First-principles data

r²SCAN predicts that Al8Cu4Dy (space group No. 139) has a mean phonon frequency (Dy) of 111 cm-1, a mean phonon frequency (Cu) of 153 cm-1 and a mean phonon frequency (Al) of 264 cm-1. r2SCAN+rVV10 predicts that Tl2C2O4 (space group No. 14) has a mean phonon frequency (Tl) of 53 cm-1, a mean phonon frequency (C) of 945 cm-1 and a mean phonon frequency (O) of 468 cm-1. r²SCAN predicts that SnCrAgSe2S2 (space group No. 44) has a mean phonon frequency (Ag) of 84 cm-1, a mean phonon frequency (Cr) of 219 cm-1, a mean phonon frequency (Sn) of 130 cm-1, a mean phonon frequency (Se) of 159 cm-1 and a mean phonon frequency (S) of 246 cm-1. r2SCAN+rVV10 gives Sn2Se3S (space group Pm) a mean phonon frequency (Sn) of 132 cm-1, a mean phonon frequency (Se) of 145 cm-1 and a mean phonon frequency (S) of 231 cm-1.